First-principles data

| Crystal | Case | Functional | Remark | Mixing enthalpy ΔH_mix with respect to Hf4Se4Te3S and Zr4Se4Te3S in the same 2D structure [meV per atom] |
|---|---|---|---|---|
| Hf3ZrSe4Te3S | two-dimensional (2D) nanosheet | PET-OMAD-S (machine-learned potential) | doubtful: the cell and its end members may not have kept one structure | -0.974 |